Simulation summary

crystal & functional & remark & thermodynamic threshold energy at 0 K [eV] \\
\hline
the gas-phase dissociative electron attachment e⁻ + BCl(OEt) → BCl⁻ + OEt & ωB97M-V//ωB97X-D3(BJ) & not checked against measurements; a structure keeps a stray imaginary mode & 4.12 \\
gas-phase dissociative electron attachment e⁻ + AlCl2(NEtMe) → AlCl(NEtMe)⁻ + Cl & CCSD(T)//ωB97X-D3(BJ) & not checked against measurements & 3.32 \\